hybrid DFT (HSE06) gives a regular silicon-silicon bond near the interface of SiO2 with (001) silicon (structural model 3) (1.6 Å into Si from interface 1, site bonded to 1 O and 3 Si) (remark: one site in one model) a shortest distance across the site, Si-Si (charge state +2) of 3.21 Å.